First-principles data

1. silver pyrotungstate (space group P1̄, #2), v_W, site 2i at 0.23 0.25 0.72: r2SCAN with HSE06 band edges N_unpaired (q = -4) 2
2. CuSrSb₂ (space group P4/nmm, #129): r2SCAN+rVV10 daylight transmission at 10 nm thickness 59 %
3. HgK₂O₂ (space group I4/mmm, #139): DFT (r2SCAN) magnitude of CQ(Hg) 751 MHz, max. NQR freq. (Hg) 375 MHz
4. Mo6Co7 (space group R-3m): r2SCAN with spin–orbit coupling anisotropy constant K -1.47 MJ/m³, magnetocrystalline energy -0.22 meV per magnetic atom
5. RuKCl₄ (space group P1̄, #2): r2SCAN+rVV10 electron effective mass 8.80 mₑ
6. SnGeTe₂ (space group Pnma, #62), mobile electrons: HSE06 with spin–orbit coupling maximum power factor divided by relaxation time at 300 K 8.7 ×10¹⁰ W/(m K² s), maximum power factor divided by relaxation time at 600 K 29 ×10¹⁰ W/(m K² s), maximum power factor divided by relaxation time at 900 K 54 ×10¹⁰ W/(m K² s)
7. Sr₆ON₂F₃ (space group C2/m, #12): DFT (r2SCAN) convex hull distance ΔE_hull 75 meV per atom, cohesive energy Ec 4.50 eV atom⁻¹
8. V2CrIrN (space group P4/mmm): DFT (r2SCAN) electric field gradient Vzz at Ir -2.89 ×10²¹ V/m², η of the EFG at Ir 0.19, magnitude of CQ(Ir) 57.0 MHz, max. NQR freq. (Ir) 28.7 MHz
9. FeCrZr (space group C2/m, #12): r2SCAN with spin–orbit coupling anisotropy constant K 0.33 MJ/m³, magnetocrystalline energy 0.048 meV per magnetic atom, magnetocrystalline anisotropy field μ₀H_A 1.9 T, magnetic hardness parameter √(K/(μ₀M_s²)) 1.44, theoretical (BH)_max 40 kJ/m³
10. W₄ScO₁₂ (space group C2/m, #12): r2SCAN+U second-order elastic constant C35 -21.4 GPa
11. GaBaF₆ (space group R3̄m, #166): DFT (r2SCAN) magnon stiffness constant D 326 meV Å², exchange stiffness parameter 1.2 pJ/m
12. Sn₂AuPdLa (space group I4̄m2, #119): DFT (r2SCAN) electric field gradient Vzz at La -0.22 ×10²¹ V/m², magnitude of CQ(La) 1.12 MHz, max. NQR freq. (La) 0.239 MHz
13. magnesium tin nitride (space group I4̄2d, #122), Sb_Sn, in equilibrium with the phases into which the crystal would decompose: r2SCAN with HSE06 band edges (remark: further charges may be stable) formation energy for EF in the middle of the band gap -0.16 eV
14. F-43m CuCl(100) on I-42d ZnGeP2(100), fit 2: hybrid DFT (HSE06) (remark: this method missed its lab check) valence band offset Ev(CuCl) − Ev(ZnGeP₂) 0.65 eV, conduction band offset Ec(CuCl) − Ec(ZnGeP₂) 1.14 eV
15. Zn₂GeSiN₄ (space group I4̄, #82), v_Ge: r2SCAN with HSE06 band edges N_unpaired (q = -2) 2
16. FePd2Pt (space group P4/mmm): r2SCAN with spin–orbit coupling anisotropy constant K 0.047 MJ/m³, magnetocrystalline energy 0.017 meV per magnetic atom
17. PdNaRbAs (space group P2₁/m, #11): r2SCAN+rVV10 cell volume per atom 26.0 A^3/atom
18. Ir₂SrBa₃O₉ (space group P3̄m1, #164), iridium-193 Mössbauer spectra: DFT (r2SCAN) electric quadrupole splitting at the iridium nucleus -0.59 mm/s, electric field gradient Vzz at Ir -3.79 ×10²¹ V/m², η of the EFG at Ir 0.00
19. I4̄2m Zr₃GeO₈(001)/I23 Bi₁₂GeO₂₀(100) stack: r2SCAN+rVV10 with HSE06 band edges (remark: this method missed its lab check) conduction band offset Ec(Zr₃GeO₈) − Ec(Bi₁₂GeO₂₀) 1.65 eV
20. FePd3Zn2 (space group P4/mmm): r2SCAN with spin–orbit coupling anisotropy constant K -0.55 MJ/m³, magnetocrystalline energy -0.29 meV per magnetic atom
21. Pt₃IrNb₁₂ (space group Pmmm, #47), iridium-193 Mössbauer spectra: DFT (r2SCAN) electric quadrupole splitting at the iridium nucleus 0.06 mm/s, electric field gradient Vzz at Ir 0.39 ×10²¹ V/m², η of the EFG at Ir 0.44
22. Sc7CCl12 (space group R3): hybrid DFT (HSE06) calculated bandgap energy 0.26 eV
23. Zn₂AuLa₅ (space group I4/mcm, #140): DFT (r2SCAN) electric field gradient Vzz at Au -9.04 ×10²¹ V/m², η of the EFG at Au 0.00, magnitude of CQ(Au) 120 MHz, max. NQR freq. (Au) 59.8 MHz
24. W3MoTe6Se2 (space group P3m1), holes: r2SCAN with spin–orbit coupling (remark: The undoped crystal's own electrons and holes change the coefficient by 10 μV/K or more up to 10¹⁹ per cm³ at 300 K, up to 10¹⁹ at 600 K and up to 10²⁰ at 900 K, and the second set's often at heavier doping and lower temperature too. Those values, of which some even have their sign reversed, hang on the gap, and on giving electrons and holes the same relaxation time. r2SCAN usually makes a gap too narrow. HSE06 gives these bands a gap of 0.30 eV) maximum power factor divided by relaxation time at 300 K 3.6 ×10¹⁰ W/(m K² s), maximum power factor divided by relaxation time at 600 K 5.7 ×10¹⁰ W/(m K² s), maximum power factor divided by relaxation time at 900 K 14 ×10¹⁰ W/(m K² s)
25. PtNiFe (space group Cm, #8): r2SCAN with spin–orbit coupling anisotropy constant K 0.12 MJ/m³, magnetocrystalline energy 0.014 meV per magnetic atom
26. In0.4375Al0.5625As0.0625P0.9375/GaAs on GaAs(001): HSE06 with spin–orbit coupling conduction band offset Ec(GaAs) − Ec(In₀.₄₃₇₅Al₀.₅₆₂₅As₀.₀₆₂₅P₀.₉₃₇₅) -0.178 eV
27. Mn₃SiS₂F₆ (space group C2, #5): r2SCAN+U hole effective mass mh* normal to the (001) plane 1.3 mₑ, a-axis hole effective mass 3.8 mₑ, hole effective mass along the b axis 13 mₑ
28. YInBr6 (space group C2): r2SCAN+rVV10 rms vibrational amplitude of Br in the a direction at 298 K 0.164 Å, root mean square displacement (RMSD) of Br along the crystallographic b axis at 298 K 0.162 Å, root mean square atomic displacement (Br, ∥ c, 298 K) 0.161 Å
29. beta-CdP2 (space group P43212), holes: HSE06 with spin–orbit coupling maximum power factor divided by relaxation time at 300 K 18 ×10¹⁰ W/(m K² s), maximum power factor divided by relaxation time at 600 K 34 ×10¹⁰ W/(m K² s), maximum power factor divided by relaxation time at 900 K 40 ×10¹⁰ W/(m K² s)
30. CsHg2UI6 (space group R-3): r2SCAN+U magnitude of CQ(Hg) 17.9 MHz, max. NQR freq. (Hg) 8.95 MHz
31. In₂AgMgSc₄ (space group R3̄m, #166): DFT (r2SCAN) universal anisotropy index A^U 2.0
32. 2D heterostructure HfSe₃/BiOBr: r2SCAN+rVV10 with HSE06 band edges (remark: this method failed a lab check: barrier for holes) valence band offset Ev(BiOBr) − Ev(HfSe₃) -2.234 eV